First-principles data

monoclinic KSbS2 (C2/c)
functional: r²SCAN
magnetic moment: 0.00 μB per atom